First-principles data

Formula & System & Theory & Remark & Defect-induced O 1s BE shift in the initial-state approximation (one atom, 3.6 Å from the defect center) [eV] & Initial-state O 1s BE shift due to the defect for the atom with the lower of 2 distinct values 3.8 Å from its center [eV] & Average initial-state O 1s BE shift due to the defect for the 2 atoms in the higher-valued of 2 groups 3.8 Å from its center [eV] & Mean initial-state O 1s core-electron binding energy shift (ΔCEBE) induced by the defect on 2 atoms lying 4.0 Å from its centre, the lower in value of 2 classes at that radius [eV] & Defect-induced chemical shift of the oxygen 1s binding energy (initial state, one atom, higher-valued of 2 environments at 4.0 Å from the defect centre) [eV] & Defect-induced Si 2p BE shift in the initial-state approximation (one atom, 4.0 Å from the defect center) [eV] \\
\hline
model 4 of the SiO$_2$/Si(001) interface & Si dangling bond (backed by three O) with added F (charge 0; 4.0 Å into the amorphous SiO2 from the interface; nearest its centre are F at 0.8 Å, Si at 0.8 Å and O at 2.0 Å) in a stack & PBEsol on HSE06 geometries & atoms' shifts narrowly missed their lab check; one small model of the interface & -0.06 & -0.05 & 0.06 & -0.05 & 0.06 & -0.03 \\